Task: estimate the vdW-DF-cx result for Ni3Sn (P63/mmc) (-1.6% biaxial strain in the (10-10) plane).
Answer: DOS within ~0.2 eV of E_F 0.577 states/eV per atom

Task: estimate the PBEsol result for FeAlH6 (No. 148).
Answer: crystal density 2.814 g/cc, ⟨d_NN⟩ 1.591 Å, cell length a 4.158 Å, c-axis length 10.51 Å and average of the 6 shortest interatomic distances from the Fe site 1.565 Å

Task: estimate the HISS result for delta-Al3Ni2.
Answer: theoretical energy band gap 0.00 eV

Task: estimate the LDA result for Au2In (I4/mmm).
Answer: atomic volume 18.1 Å³/atom

Task: estimate the PET-OMat-S (machine-learned potential) result for Y2CN2O2 (No. 194).
Answer: atomic volume 14.1 Å³/atom

Task: estimate the PET-OMAD-S (machine-learned potential) result for ordered Sr0.25Ca0.75Se (No. 221).
Answer: bulk elastic modulus 50 GPa

Task: estimate the optB88-vdW result for Ti5Pt3 (Cmmm).
Answer: atomic volume 15.9 Å³/atom

Task: estimate the PET-OMAD-S (machine-learned potential) result for ordered Si0.5Ge0.5 (No. 51).
Answer: enthalpy of formation 0.01 eV/atom